{"compound": "PdNiInSn", "space_group": "P4mm", "system": "-3.6% uniaxial strain along [001]", "method": "r2SCAN", "DOS within ~0.2 eV of E_F [states/eV per atom]": 0.362, "average electron speed at the Fermi level [10⁵ m/s]": 6.925, "elastic strain energy [meV atom⁻¹]": 11.75, "uniaxial tensile stress (negative in compression) [GPa]": -6.302}
{"compound": "Zr2SnB", "space_group": "R-3m", "method": "PBEsol", "DOS within ~0.2 eV of E_F [states/eV per atom]": 0.308}
{"compound": "NbV2Se4Te2", "space_group": "P3m1", "method": "rev-vdW-DF2", "DOS within ~0.2 eV of E_F [states/eV per atom]": 0.772, "spin polarisation of the electronic states near the Fermi level [%]": -22.37, "maximum atom-resolved spin moment [Bohr magnetons]": 0.898}
{"compound": "Ta2NbIr3Ga3", "space_group": "Amm2", "method": "PBEsol", "DOS within ~0.2 eV of E_F [states/eV per atom]": 0.373}